With r2SCAN+rVV10, we obtain for an inhibitor layer of hexafluoroacetylacetone (enol) (bound by Hhfac → C5HO2F6* + ½ H2) on bare Mo(110) slab (lateral cell area: 1.54 nm²) (remark: this method missed its lab check on layers' densities and losses) a saturation coverage (until sites run out or further molecules gain over 2.0 eV less than the first) of 2.6 molecules per nm².
With r2SCAN with a full core hole, we obtain for a random O atom in amorphous In-Ga-Zn-O (In:Ga:Zn = 1:3:2) (free of defects) (remark: such values missed their lab check; a learned potential made the glass) a centroid of the O K-edge absorption (over 528 to 548 eV, with 1 eV broadening, calibrated to ZnO's measured peak, mean over the 8 sites where it's bonded to 2 Ga and 1 Zn) of 538.72 eV, a centroid of the O K-edge absorption (over 528 to 548 eV, with 1 eV broadening, calibrated to ZnO's measured peak, mean over the 6 sites where it's bonded to 3 Ga) of 538.78 eV, a centroid of the O K-edge absorption (over 528 to 548 eV, with 1 eV broadening, calibrated to ZnO's measured peak, mean over the 3 sites where it's bonded to 2 In and 1 Ga) of 538.28 eV and a centroid of the O K-edge absorption (over 528 to 548 eV, with 1 eV broadening, calibrated to ZnO's measured peak, mean over the 3 sites where it's bonded to 1 In, 1 Ga and 1 Zn) of 538.76 eV.